First-principles data

crystal, symmetry, case, theory, remark, longitudinal wave velocity of the polycrystalline aggregate [km s⁻¹], polycrystalline transverse sound velocity [km s⁻¹], θD^el [K], expt.
cubic strontium tin oxide, -, -, PET-OMAD-S (machine-learned potential), -, 6.600, 3.812, 530.8, -
Ca₃GeAs, Pm3̄m, -, SevenNet-0 (machine-learned potential), -, 4.421, 2.400, 247.0, -
ordered CdTe₀.₇₅Se₀.₂₅, P4̄3m, -, PET-OMat-S+D3(BJ) (machine-learned potential), -, 3.207, 1.448, 151.3, -
Nb6AlAs, Pm-3, -, PET-MAD-S 1.6 (machine-learned potential), -, 5.293, 2.849, 366.5, -
RuMn, Pm3̄m, -, PET-OMat-S (machine-learned potential), -, 6.141, 3.286, 459.9, -
rock-salt cerium monosulfide, -, -, MACE-MPA-0 (machine-learned potential), -, 4.598, 2.669, 309.6, -
TiNi3, Pm-3m, on the lattice of TiPt3, EAM (force field), -, 3.910, 1.787, 240.6, -
SrS (strontium monosulfide), Fm3̄m, at the lattice parameters of SrSe, PET-MAD-S 1.6+D3(BJ) (machine-learned potential), -, 4.778, 2.985, 314.2, -
ordered Ba₀.₅Sr₀.₅HfO₃, Fm3̄m, -, PET-OMat-S (machine-learned potential), -, 6.142, 3.579, 484.7, -
NaCl-type scandium monophosphide, -, -, SevenNet-0 (machine-learned potential), -, 6.808, 3.764, 469.3, -
Cu (copper), -, -, DFT (PBE), doubtful, 4.931, 2.434, 356.5, "longitudinal speed of sound 4.7 km/s (polycrystal, 293 K), transverse speed of sound 2320 m/s (A1 (fcc)), Debye temperature 343 K (low-temperature value)"
CaB₆ (calcium boride), Pm3̄m, -, DFT-LDA, -, 10.34, 5.856, 906.4, "Debye temperature 700 K (diffraction, x-ray)"